amorphous SiO₂ with 4.1 OH per 100 Å² of surface, reaction O-H* + Mo(NtBu)2(NMe2)2 → O-Mo(NtBu)2(NMe2)* + HNMe2 (Mo(NtBu)2(NMe2)2 = bis(tert-butylimido)bis(dimethylamido)molybdenum) at a full inhibitor layer of bis(dimethylamino)dimethylsilane (bound by SiMe2(NMe2)2 + H* → SiC4H12N* + C2H7N; 2.1 per nm²), less one molecule per cell,, 10 Pa gas pressure, 1.45 nm² cell by transition-state theory on HSE06-D3(BJ)//r²SCAN+rVV10 (remark: not checked against measurements; from a constrained structure, not a true saddle; one patch of a glass that a learned potential made; the reference layer relaxed to a lower form; the slab has a lower form; with estimated vibrations) -> Arrhenius activation energy of the reaction from the adsorbed state at 250 °C 0.39 eV, lg(k/s⁻¹) for the reaction starting from the adsorbed state, 250 °C 4.0, log10 of the reverse rate constant in s⁻¹ at 250 °C 5.1, log10 of the reactive sticking probability at 250 °C -7.2